Computed values

crystal, symmetry, method, calculated electronic band gap [eV]
monoclinic Y3GaSe2, C2/m, r2SCAN, 0.00